Computed values

In2H2O2SeS (Pm, #6) was studied in PBEsol (remark: doubtful), where its static permittivity equals 10. SnKP (P3m1, #156) was studied in PBEsol (remark: doubtful), where its static permittivity equals 12. Mg2CaK2Te4 (C2/m, #12) was studied in r2SCAN, where its static permittivity equals 10. Na3TeF (Pm-3m, #221) (2 GPa) was studied in r2SCAN, where its static permittivity equals 8. When unstrained YAlO3 (Pnma) is measured, the static permittivity is 15.7 (at microwave frequency). YAlO3 (yttrium orthoaluminate) (Pnma, #62) (-1.2% axial strain in the [100] direction) was studied in PBEsol, where its static permittivity equals 17. SnCd2Se3S (Cm, #8) was studied in PBEsol (remark: doubtful), where its static permittivity equals 11. In the lab, LaScO3 (Pnma) shows a static permittivity of 30 (298 K). LaScO3 (lanthanum scandate) (P-6m2, #187) was studied in PBEsol, where its static permittivity equals 17. Rb4KH5 (R-3m) was studied in PBEsol, where its static permittivity equals 8. Ga3GeCN3 (Pm, #6) (using the Ga3SiCN3 cell parameters) was studied in PBEsol, where its static permittivity equals 10. AlZnPS (R3m, #160) was studied in r2SCAN, where its static permittivity equals 9. Within r2SCAN+D3(BJ), MgInGaHfO6 (R3) is found to have a static permittivity of 14. Zn7CdSe2Te6 (Pmm2, #25) (biaxial ε∥ = -0.8%, (010) plane) was studied in r2SCAN, where its static permittivity equals 10.